Calculated properties

Crystal	Case	Theory	Remark	Minimum segregation energy over all sites, referenced to an interstitial site in bulk MoSi2 (negative = attractive) [eV]
interstitial B at the coincidence interface of tetragonal MoSi2(110) with Ta-terminated WC-type TaN(0001)	one solute atom per 0.71 nm², matched at 4:9 surface cells, rotated by 0.1°, TaN strained by 2.8% and 2.5%	RPBE	not checked against measurements; an idealized interface, with no sites tried inside the TaN	-1.77